Simulation summary

We ran r2SCAN+rVV10 on a top Cu atom (originally bonded to 4 Cl) carrying 1 CH3COO (the surface has 1 Cl fewer) on CuCl2(001) surface (surface area of 1.67 nm² per cell) (remark: a lower magnetic state may exist) and found that its Bader charge q of the copper atom is 1.07 e, its Q_Bader(ligands, total) is -0.59 e, its Cu atom outward displacement is 0.38 Å, its minimum bond length of the Cu atom to the surface is 2.28 Å and its number of bonds still linking the Cu atom to the surface is 3.
When an O atom (bonded to 1 In, 1 Ga and 1 Zn; 3.59 Å from the defect) at an O vacancy holding one H (charge -1; as H on metal; the missing O was bonded to 1 In, 1 Ga and 1 Zn; nearest metals Ga at 1.5 Å, In at 1.8 Å, Zn at 2.3 Å, In at 3.4 Å and Ga at 3.6 Å) in non-crystalline In–Ga–Zn oxide with [In]:[Ga]:[Zn] = 1:4:1 is calculated with r2SCAN meta-GGA (remark: such values missed their lab check; a learned potential made the glass; metals trap two of the electrons, and in HSE06 such forms are almost never as stable as charge +1), the oxygen-17 quadrupolar coupling C_Q is 5.05 MHz and the EFG asymmetry parameter η is 0.44.